DFT results

We ran DFT (r2SCAN) on the (011) face of orthorhombic BaPd4B [Pnma] and found that its work function φ is 2.54 eV.